Compound, Space group, Functional, Temperature coefficient of resistance (TCR) at 300 K [% per K], Volume resistivity at 77 K [uOhm cm], Resistivity of a 8 nm nanowire along the most favorable of the three axes at 300 K [uOhm cm], Electronic mean free path λ at T = 300 K weighted by contribution to the current [nm], Drude momentum relaxation time at 300 K [fs], Electronic contribution to the thermal conductivity at 300 K (Wiedemann–Franz law) [W/(m K)]
Zn2La, Imma, DFT (r2SCAN), 0.34, 18, 94, 2.0, 4.3, 8.9
Ni2Ta, I4/mmm, PBEsol + spin-orbit coupling, 0.36, 2.9, 30, 8.5, 15, 40
Sc3As2Te, I4/mmm, DFT (r2SCAN), 0.37, 2.8, 39, 9.9, 15, 34
WRu3, P63/mmc, PBEsol + spin-orbit coupling, 0.37, 3.5, 22, 3.6, 6.4, 28
BaIr2GaAs, I4mm, PBEsol + spin-orbit coupling, 0.35, 5.5, 35, 11, 19, 26
SnAuY, P6_3mc, DFT (r2SCAN), 0.35, 9.9, 150, 48, 42, 15
cubic Laves phase Ir2La, -, PBEsol + spin-orbit coupling, 0.35, 23, 150, 2.8, 8.3, 6.3
AgHf, P4/nmm, DFT (r2SCAN), 0.35, 3.2, 29, 8.5, 15, 43
InPt5As, P4/mmm, PBEsol + spin-orbit coupling, 0.35, 3.3, 46, 29, 38, 44
HgLi3, Fm-3m, PBEsol + spin-orbit coupling, 0.36, 4.2, 34, 4.9, 5.6, 33
Ti3Ir2Ga3, P-62m, DFT (r2SCAN), 0.36, 13, 77, 4.9, 13, 8.6
Zn2Sr, Imma, DFT (r2SCAN), 0.34, 9.8, 68, 5.1, 7.5, 16
Zn11Sr, I4_1/amd, DFT (r2SCAN), 0.35, 2.7, 37, 17, 18, 47
Ni5Ge3, C2/c, DFT (PBEsol), 0.36, 6.1, 46, 4.2, 11, 21
L21 InNi2Sc, -, DFT (r2SCAN), 0.35, 2.6, 22, 6.9, 12, 51
Pr3Li4Ge4, Immm, DFT (r2SCAN), 0.36, 7.0, 47, 9.4, 16, 17